- triclinic C₁₂H₂₄Ca₂CoN₆O₂₄ (P-1): r²SCAN+U+rVV10 magnetic moment on the cobalt atom 2.63 Bohr magnetons
- Sr2YTe3 (C2/m): HSE06 computed fundamental gap including spin–orbit effects 0.00 eV
- CsBiP2S6 (P21): r²SCAN+rVV10 principal component of the electric field gradient at the cesium site -3.77 ×10²¹ V/m², η of the EFG at Cs 0.69, Cs quadrupolar coupling constant C_Q (absolute value) 0.312 MHz, highest Cs NQR frequency 0.064 MHz, principal component of the electric field gradient at the bismuth site -12.6 ×10²¹ V/m², η of the EFG at Bi 0.70
- monoclinic CaCu₃Sn₂ intermetallic (C2/m): r²SCAN reflectance at 450 nm 49 %, reflectance at 550 nm 44 %, reflectance at 633 nm 51 %, reflectance at 650 nm 53 %
- hexagonal magnesium nickel silicide MgNi₃Si₂ (P6/mmm): r²SCAN shear modulus 82.7 GPa, modulus of elasticity in tension 212 GPa, Poisson's ratio 0.28, ρ 5.56 g/cc, bulk modulus (K) 155 GPa, universal anisotropy index A^U 0.17
- orthorhombic calcium rhodium silicide CaRhSi₂ (Cmcm): r²SCAN bare intraband plasma frequency ħω_p 5.25 eV, minimum principal-axis bare plasma energy ħω_p,min 3.66 eV, lowest plasmon excitation energy 16.40 eV, localised surface plasmon Q factor (−ε_1/ε_2) for 633 nm light 0.38, solar absorptance of an opaque sample 42 %, VLT (10 nm film) 42 %
- rhombohedral CoRh₂PtAl₄ intermetallic (R-3m): r²SCAN shear modulus 97.7 GPa, modulus of elasticity in tension 252 GPa, Poisson's ratio 0.29, ρ 8.94 g/cc, bulk modulus (K) 197 GPa, universal anisotropy index A^U 0.32
- tetragonal Rh₅Zn₄In intermetallic (P4/mmm): r²SCAN In 5p orbital occupancy per atom 2.1, occupied In 5p band centre relative to E_F -4.00 eV
- rhombohedral potassium mercury uranium chloride K₂HgUCl₆ (R3): r²SCAN+U magnetic moment on the uranium atom 1.86 Bohr magnetons
- cubic CrIrBe₄ intermetallic (F-43m): r²SCAN principal component of the electric field gradient at the chromium site 0.00 ×10²¹ V/m², principal component of the electric field gradient at the iridium site 0.00 ×10²¹ V/m², principal component of the electric field gradient at the beryllium site -0.09 ×10²¹ V/m², η of the EFG at Be 0.00, Be quadrupolar coupling constant C_Q (absolute value) 0.112 MHz, highest Be NQR frequency 0.056 MHz
- monoclinic scandium chromium cobalt carbide Sc₂Cr₄Co₃C₃ (C2/c): r²SCAN density of electronic states at ε_F 0.68 per eV per atom
- monoclinic strontium actinium platinum oxide SrAc₂PtO₆ (P2₁/c): r²SCAN formation energy -2.68 eV per atom